DFT results

According to MACE-MPA-0 (machine-learned potential), LaSb2O4Cl in P4/mmm has a formation energy of -2.12 eV per atom.
According to DFT-r2SCAN, ScAuSn in P63/mmc has a density of 9.616 g/cm³, a mean distance to the nearest neighbour of 2.889 Å, a lattice constant a of 4.787 Å, a lattice constant c of 6.277 Å and a shortest distance from Au to another atom of 2.764 Å.
At the SevenNet-0 (machine-learned potential) level, Co2PtCu2 in R-3m shows a bulk modulus of 187 GPa.
According to EAM (force field), WPt4Cu3 in I4/mmm has an elastic constant C44 of 88.82 GPa, a Poisson's ratio (Hill average) of 0.378, a longitudinal speed of sound in a polycrystal of 4.001 km/s, a transverse speed of sound in a polycrystal of 1.773 km/s and an elastic Debye temperature of 248.5 K.
According to HLE16, K2CuC2O6 in Fdd2 has a computed band gap of 0.85 eV.
At the DFT-r2SCAN level, Mn4CoCu7Al4 in P-43m shows a density of states within about 0.4 eV of the Fermi level of 0.364 states/eV per atom, a spin polarisation near the Fermi level of -15.24 % and a largest spin moment on one atom of 3.679 μB.
According to DFT-PBEsol, Ga2SbAs in Cm (Cm ordering, 54% unlike pairs) has a formation energy of -0.18 eV per atom.
According to TASK, HfSn2S4Se2 in P-3m1 has an electron effective mass of 0.47 electron masses.
According to DFT-r2SCAN, Hf2ZrVN4 in Pmmm (at 12 GPa) has a magnetic moment of 0.27 μB per atom.
According to TASK, C6H14F2N2O10Sn2 in P-1 (P = 2 GPa) (remark: doubtful) has a hole mass (harmonic mean over directions) of 2.323 m_e.
At the DFT-r2SCAN level, Rb3KCu2Sb2 in Pm (-1.2% uniaxial strain along [100]) (remark: doubtful: the cells may differ in a second way, such as a distortion that only some of them made, so their differences needn't come from the stated change) shows an electron effective mass of 0.44 electron masses.
At the r2SCAN+rVV10 level, ZrHf2SeS5 in Cm shows a formation energy of -1.82 eV per atom.